Simulation summary

r2SCAN meta-GGA gives Ge2H3KO5 (space group P1, #1) a theoretical smallest valence-to-conduction band gap at the same k-point of 2.099 eV.

HSE06+D3 predicts that Br6PdSe2 (space group P-1, #2) (external pressure of 4 GPa) has a theoretical smallest valence-to-conduction band gap at the same k-point of 2.069 eV.

HSEsol predicts that BaK2MgP2 (space group P-4m2, #115) has a theoretical smallest valence-to-conduction band gap at the same k-point of 1.387 eV.

GW (G0W0@HSE06) predicts that Ba2BiKO5 (space group Immm, #71) has a theoretical smallest valence-to-conduction band gap at the same k-point of 3.729 eV.

evGW0@r2SCAN predicts that AgCsO2 (space group C2/c, #15) has a theoretical smallest valence-to-conduction band gap at the same k-point of 4.140 eV.

GW (G0W0@r2SCAN) predicts that Ag2CdCl6Sn (space group R3, #146) has a theoretical smallest valence-to-conduction band gap at the same k-point of 4.566 eV.

HSE06 hybrid DFT gives Al2N4SnZn (space group I-4, #82) (lattice fixed to that of ZnGa2SnN4) a theoretical smallest valence-to-conduction band gap at the same k-point of 2.770 eV.

B3PW91 predicts that In2O3S3Si2 (space group P1, #1) (-2% [001] uniaxial strain) has a theoretical smallest valence-to-conduction band gap at the same k-point of 3.235 eV.

rev-vdW-DF2 gives CaSnC4N4S4 (space group C2) a theoretical smallest valence-to-conduction band gap at the same k-point of 2.883 eV.

M08-HX predicts that BaBiIO2 (space group I4mm, #107) (strained +6.75% in shear between [100] and [001]) has a theoretical smallest valence-to-conduction band gap at the same k-point of 5.894 eV.

HSE06 hybrid DFT predicts that LaCu2InO4 (space group P-3m1) (+1.5% biaxial strain in the (0001) plane) has a theoretical smallest valence-to-conduction band gap at the same k-point of 2.206 eV, an E_strain of 3.754 meV atom⁻¹ and an average of the two in-plane principal stresses (tension taken as positive) of 2.463 GPa.

RS-DDH predicts that ordered Ca0.25Sr0.75S (space group P4/mmm, #123) has a theoretical smallest valence-to-conduction band gap at the same k-point of 3.859 eV.

rSCAN predicts that AgAsBa2 (space group R-3m, #166) has a theoretical smallest valence-to-conduction band gap at the same k-point of 0.916 eV.

B3LYP predicts that BaF6Si (space group R-3m, #166) has a theoretical smallest valence-to-conduction band gap at the same k-point of 10.38 eV.

HSE03 gives zinc blende Si0.5Ge0.5 (space group F-43m, #216) (strained +1.5% in shear between [001] and [110]) a theoretical smallest valence-to-conduction band gap at the same k-point of 2.314 eV.

r2SCAN+D3(BJ) predicts that AsLi2PSr2 (space group P-6m2, #187) (lattice fixed to that of Li2Ba2PAs) has a theoretical smallest valence-to-conduction band gap at the same k-point of 1.273 eV.